Calculated properties

(101) surface of α-cristobalite SiO2 with 4.9 Q³ silanols/nm², band of the O-H stretch of OH bonded to Hf and In (mixed with the O-H stretch of OH bonded to Hf; one mode per cell) at the reacting site after the step Hf-O-H* + InMe3 → Hf-O-InMe2* + CH4 (earlier: HfCl4 binds at O-H and loses Cl as HCl, then H2O replaces the grafted group's Cl with OH, releasing HCl (three times)), A_cell = 1.6 nm² by rev-vdW-DF2 (remark: not checked against measurements; the product may have lower forms) -> absolute IR intensity A per cell (E-field perpendicular to the surface) 0.8 km/mol
clean Si(111) 2×2 adatom reconstruction, band of the Si-H stretch of SiH bonded to three Si (one mode per cell) at the reacting site after the step AsH3(g) → AsH2* + H* (at an adatom and the nearest rest atom (bare Si and bare Si)), A_cell = 1.5 nm² by rev-vdW-DF2 (remark: not checked against measurements; the product may have lower forms) -> absolute IR intensity A per cell (E-field perpendicular to the surface) 3.6 km/mol